ZrTiS2Se2, sheet, uniaxial strain of +0.5% in the sheet plane, transverse to the shortest primitive vector by PET-OMat-S+D3(BJ) (machine-learned potential) → E_strained − E_unstrained 0.199 meV atom⁻¹, uniaxial stress (tension positive) 0.341 N/m
Rb2AgMnF6 [Fm-3m], uniaxial strain ε = +0.8% along [111] by PET-OMat-S (machine-learned potential) → E_strained − E_unstrained 0.143 meV atom⁻¹, uniaxial stress (+ tensile, − compressive) 0.334 GPa